compound & symmetry & functional & result \\
\hline
rhombohedral AuTiS2 & R-3m, No. 166 & r2SCAN meta-GGA & bulk modulus K 91 GPa \\
monoclinic potassium nitrite & P21/c, No. 14 & r2SCAN meta-GGA & ΔE(VB1–VB2) 0.00 eV \\
triclinic BaAg2AlF8 & P-1, No. 2 & r2SCAN meta-GGA & μ_0M_s 0.072 T \\
TlAg3HfTe4 & P-43m & r2SCAN+rVV10 & nearest-neighbour Hf–Te distance 2.71 angstrom; nearest-neighbour Ag–Te distance 2.86 angstrom; nearest-neighbour Tl–Te distance 3.15 angstrom \\
Zn2MnF6 & R3 & r2SCAN+U & E_form -2.65 eV/atom \\
Na2SrCdAs2 & Pmc21 & r2SCAN+rVV10 & E_form -0.83 eV/atom \\
rhombohedral zirconium dibromide & R3m, No. 160 & r2SCAN+rVV10 & electron density-of-states effective mass 2.2 mₑ; electron effective density of states (Nc) at room temperature 8.3e+19 per cm³; energy separation between the two lowest conduction bands 0.71 eV; m_h* 0.68 mₑ; density of states effective mass of holes 3.1 mₑ; effective density of states at the valence band edge at room temperature 1.4e+20 per cm³ \\
orthorhombic CH3Cl3Sn & Pnma, No. 62 & r2SCAN meta-GGA & r2SCAN band gap without spin-orbit coupling 4.24 eV \\
RhAuAl2 & P4/mmm & r2SCAN meta-GGA & intensity reflection coefficient at 450 nm 49 %; intensity reflection coefficient at 550 nm 51 %; intensity reflection coefficient at 633 nm 52 %; intensity reflection coefficient at 650 nm 57 % \\
tetragonal TlAgFeBr4 & I-4, No. 82 & r2SCAN+U+rVV10 & EFG V_zz (Tl) 6.46 ×10²¹ V/m²; η_Q(Tl) 0.00; EFG V_zz (Ag) 5.21 ×10²¹ V/m²; η_Q(Ag) 0.00; EFG V_zz (Fe) 28.6 ×10²¹ V/m²; η_Q(Fe) 0.00 \\
rhombohedral MgAuAl4Ge2 & R-3m, No. 166 & r2SCAN meta-GGA & Fermi-level density of states 0.14 per eV per atom \\
Ba2SnBr & C2/m & r2SCAN+rVV10 & average Bader volume per Ba atom 31.8 Å³; average Bader volume per Sn atom 54.4 Å³; average Bader volume per Br atom 39.9 Å³ \\
monoclinic Mn9Co4Ga11 & Cm, No. 8 & r2SCAN meta-GGA & net magnetization 0.00 μ_B/atom \\
rhombohedral BaAu2Sn & R-3m, No. 166 & r2SCAN meta-GGA & ε_2^inter(0.5 eV) 37; ε_2^inter(0.75 eV) 40; ε_2^inter(1 eV) 33; ε_2^inter(1.25 eV) 14; ε_2^inter(1.5 eV) 9.2; ε_2^inter(2 eV) 5.6 \\
monoclinic Ta2Pd3Pt2 & C2/m, No. 12 & r2SCAN meta-GGA & bulk modulus K 249 GPa \\
tetragonal CrPdPt2 & P4/mmm, No. 123 & r2SCAN meta-GGA & L* value 83; a* coordinate in CIELAB color space -1; CIE b* 3; CIELAB chroma C* 3 \\